DFT results

Calculations on SiHCl3 adsorbed on the CH2CHCH2-precovered Si-terminated CoSi2(111) surface (6.3 CH2CHCH2/nm²) (in-plane cell area 1.12 nm²) with RPBE//rev-vdW-DF2 (remark: the same calculation in rev-vdW-DF2 missed its lab check on clean surfaces; the surface itself rearranges; the search may have missed a lower arrangement of the layer) yield an adsorption energy E_ads (negative = bound) of 0.19 eV and a change in adsorption energy relative to the clean surface (positive = weaker binding) of -0.03 eV. Calculations on Cu(P(CH3)3)(acac) adsorbed on Al-terminated θ-CuAl2(001) precovered with 16.4 H per nm² (1.83 nm² cell, acac: acetylacetonate) with RPBE//rev-vdW-DF2 (remark: the same calculation in rev-vdW-DF2 missed its lab check on clean surfaces; the surface itself rearranges; a bond is so stretched that an adsorbate may be little more than its pieces; the layer rearranges into a higher form than its reference, and a lower one may exist; an adsorbed state may be short-lived; it may split as it lands; may include a further rebuilding of the surface) yield an adsorption energy E_ads (negative = bound) of 0.73 eV. With RPBE//rev-vdW-DF2, we obtain for AlCl3 adsorbed on Al-terminated RuAl(100) precovered with 14.9 Al per nm² (1.07 nm² cell) (remark: the same calculation in rev-vdW-DF2 missed its lab check on clean surfaces; the layer is metastable) an adsorption energy E_ads (negative = bound) of -0.79 eV and a change in adsorption energy relative to the clean surface (positive = weaker binding) of 0.89 eV. With optB88-vdW//rev-vdW-DF2, we obtain for Mo((CH3)3CN)2Cl2 adsorbed on Mo(110) precovered with 9.1 O per nm² (in-plane cell area 1.75 nm²) (remark: the same calculation in rev-vdW-DF2 missed its lab check on clean surfaces; an adsorbed state may be short-lived; it may split as it lands) an adsorption energy E_ads (negative = bound) of -4.11 eV and a change in adsorption energy relative to the clean surface (positive = weaker binding) of 1.43 eV. Calculations on CH3 adsorbed on Al/Ir-terminated IrAl(110) precovered with 2.9 PF3 per nm² (1.02 nm² cell) with rev-vdW-DF2 (remark: this method missed its lab check on clean surfaces) yield an adsorption energy E_ads (negative = bound) of -2.05 eV and a change in adsorption energy relative to the clean surface (positive = weaker binding) of -0.01 eV. With r2SCAN+rVV10//rev-vdW-DF2, we obtain for H2O2 adsorbed on the Rh(111) surface precovered with 6.0 × 10^14 Cl atoms/cm² (in-plane cell area 1.01 nm²) (remark: the same calculation in rev-vdW-DF2 missed its lab check on clean surfaces; an adsorbed state may be short-lived; the slab's lower magnetic state isn't used) an adsorption energy E_ads (negative = bound) of -0.84 eV and a change in adsorption energy relative to the clean surface (positive = weaker binding) of -0.05 eV. Calculations on W(CO)6 on clean Pd(111) (molecular adsorbate, areal density 0.95 nm⁻²) with r2SCAN+rVV10 (remark: this method missed its lab check; at best metastable, as a reacted form is lower in r2SCAN+rVV10) yield an adsorption energy (negative if bound) of -2.77 eV. Calculations on Cu(acac)2 adsorbed on Al/Cu-terminated η2-CuAl(001) (axes b < c < a) (acac: acetylacetonate) with optB88-vdW//rev-vdW-DF2 (remark: the same calculation in rev-vdW-DF2 missed its lab check) yield an adsorption energy E_ads (negative = bound) of -4.70 eV and a ΔE_form (ref. Cu(s), CH4(g), H2O(g), H2(g)) of 6.82 eV. Calculations on Cl2 on the clean bixbyite Y2O3(111) surface (molecular adsorbate, areal density 0.52 nm⁻²) with rev-vdW-DF2//r2SCAN+rVV10 (remark: not checked against measurements; at best metastable, as a reacted form is lower in r2SCAN+rVV10) yield an adsorption energy (negative if bound) of -0.96 eV. Calculations on H2 adsorbed on the Al-terminated Al3Ti(110) surface pre-covered by 8.6 I nm⁻² (in-plane cell area 1.4 nm²) with rev-vdW-DF2 (remark: this method missed its lab check on clean surfaces; the surface itself rearranges; the layer rearranges into a lower form than its reference; the layer has a lower arrangement that the search missed; the search may have missed a lower arrangement of the layer; may include a further rebuilding of the surface) yield an adsorption energy E_ads (negative = bound) of -0.07 eV and a change in adsorption energy relative to the clean surface (positive = weaker binding) of -0.01 eV. Calculations on MoBr4 on Si-terminated tetragonal MoSi2(112) with 16.9 preadsorbed Si atoms/nm² (in-plane cell area 1.24 nm²) with rev-vdW-DF2 (remark: this method missed its lab check on clean surfaces; the surface itself rearranges; the layer rearranges into a lower form than its reference; an adsorbed state may be short-lived; the layer has a lower arrangement that the search missed) yield an adsorption energy E_ads (negative = bound) of -3.13 eV. With RPBE//rev-vdW-DF2, we obtain for TaI5 adsorbed on the Si-terminated TaSi2(10-12) surface precovered with 11.8 Si atoms/nm² (in-plane cell area 1.53 nm²) (remark: the same calculation in rev-vdW-DF2 missed its lab check on clean surfaces; an adsorbed state may be short-lived) an adsorption energy E_ads (negative = bound) of 0.02 eV. Calculations on HCOOH on CH3/Ru(0001) at a precoverage of 5.9 CH3/nm² (in-plane cell area 1.02 nm²) with RPBE//rev-vdW-DF2 (remark: the same calculation in rev-vdW-DF2 missed its lab check on clean surfaces) yield an adsorption energy E_ads (negative = bound) of 0.03 eV and a change in adsorption energy relative to the clean surface (positive = weaker binding) of 0.21 eV. Calculations on Ti(NMe2)4 adsorbed on fluorinated rutile TiO2(110), with 5.2 terminal F and 5.2 bridging F per nm² (molecular adsorbate, areal density 0.87 nm⁻²) with HSE06-D3//r2SCAN+rVV10 (remark: not checked against measurements; its spin isn't that in which it was relaxed; the gap nearly closes, so it's sensitive to the cell and method; depends on the slab's thickness; the surface is metastable, as it has a lower form; at best metastable, as a reacted form is lower in r2SCAN+rVV10) yield an adsorption energy (negative if bound) of -1.42 eV. Calculations on H2 adsorbed on monolayer WS2 (freestanding) (molecular adsorbate, areal density 0.72 nm⁻²) with rev-vdW-DF2//r2SCAN+rVV10 (remark: not checked against measurements) yield an adsorption energy (negative if bound) of -0.04 eV. Calculations on SiH4 on Si-terminated tetragonal WSi2(112) with 7.2 preadsorbed Si atoms/nm² (in-plane cell area 1.24 nm²) with r2SCAN+rVV10//rev-vdW-DF2 (remark: the same calculation in rev-vdW-DF2 missed its lab check on clean surfaces) yield an adsorption energy E_ads (negative = bound) of -0.28 eV and a change in adsorption energy relative to the clean surface (positive = weaker binding) of -0.05 eV. With vdW-DF2, we obtain for BF3 on clean Cu(100) (molecular adsorbate, areal density 0.99 nm⁻²) (remark: the same calculation in r2SCAN+rVV10 missed its lab check) an adsorption energy (negative if bound) of -0.18 eV. Calculations on EtSH adsorbed on zinc-blende ZnS(110), with one H2S for each top Zn, a third of them split into SH and H (coverage 0.82 per nm², intact) with RPBE-D3//r2SCAN+rVV10 (remark: not checked against measurements; at best metastable, as a reacted form is lower in r2SCAN+rVV10) yield an adsorption energy (negative if bound) of -0.37 eV. Calculations on Mo(C6H6)2 on Si(100)-(2×1) bearing an OH–H pair on every dimer in the same-side (non-alternating) arrangement along the row (molecular adsorbate, areal density 0.85 nm⁻²) with r2SCAN+rVV10 (remark: not checked against measurements; the surface is metastable, as it has a lower form) yield an adsorption energy (negative if bound) of -0.90 eV. Calculations on Ni(iPr-dad)2 adsorbed on Ni/Si-terminated NiSi(111) precovered with 1.3 N(CH3)2 per nm² (1.54 nm² cell, iPr-dad: 1,4-diisopropyl-1,4-diazabutadiene) with optB88-vdW//rev-vdW-DF2 (remark: the same calculation in rev-vdW-DF2 missed its lab check on clean surfaces) yield an adsorption energy E_ads (negative = bound) of -1.97 eV and a change in adsorption energy relative to the clean surface (positive = weaker binding) of 0.08 eV. With HSE06-D3//r2SCAN+rVV10, we obtain for Si(CH3)3Cl/GaSb(110) (clean surface) (molecular adsorbate, areal density 0.63 nm⁻²) (remark: the same calculation in r2SCAN+rVV10 missed its lab check) an adsorption energy (negative if bound) of -0.76 eV. With RPBE-D3//r2SCAN+rVV10, we obtain for the O2 + bare rutile GeO2(110) system (molecular adsorbate, areal density 0.93 nm⁻²) (remark: not checked against measurements; depends on the slab's thickness) an adsorption energy (negative if bound) of -0.13 eV. Calculations on Ti(N(CH3)2)2Cl2 adsorbed on Si-terminated C54-TiSi2(111) precovered with 8.8 Si per nm² (in-plane cell area 1.36 nm²) with rev-vdW-DF2 (remark: this method missed its lab check on clean surfaces) yield an adsorption energy E_ads (negative = bound) of -0.86 eV. With optB88-vdW//rev-vdW-DF2, we obtain for the CO adsorbate on the RhAl(110) slab with mixed Al–Rh termination and a pre-existing Cl adlayer of 4.0 atoms/nm² (in-plane cell area 1.01 nm²) (remark: the same calculation in rev-vdW-DF2 missed its lab check on clean surfaces) an adsorption energy E_ads (negative = bound) of -1.70 eV and a change in adsorption energy relative to the clean surface (positive = weaker binding) of 0.11 eV.